r2SCAN predicts that the (331) surface of FeCoNi6 (Fm-3m) has a surface energy of 2.53 J/m².
HSE06 gives Rb2Mg6O7 (#136) a magnetic moment of 0.00 μB per atom.